When a vacuum-separated Hf<sub>0.5</sub>Zr<sub>0.5</sub>O<sub>2</sub> (112) slab containing 8 cation planes and constructed from the tetragonal structure (space group P42/nmc) (indexed using lattice parameters 3.6, 3.6 and 5.2 Å, alternating planes of hafnium and zirconium, uptake of 1 HCl per 37 Å² cell on each face) is calculated with r²SCAN+rVV10 (remark: not checked against measurements; it may have no barrier to the lower form; sensitive to the arrangement of H; only metastable), the mean bond length of Cl bound to 1 cation (at the face with the higher vacuum level) is 2.40 Å, the mean Bader charge of Cl bound to 1 cation (at the face with the higher vacuum level) is -0.65 e, the mean bond length of O bound to 3 cations (at the face with the higher vacuum level) is 2.09 Å, the mean Bader charge of O bound to 3 cations (at the face with the higher vacuum level) is -1.30 e, the mean bond length of OH bound to 1 cation (at the face with the higher vacuum level) is 1.92 Å and the mean Bader charge of OH bound to 1 cation (at the face with the higher vacuum level) is -0.61 e.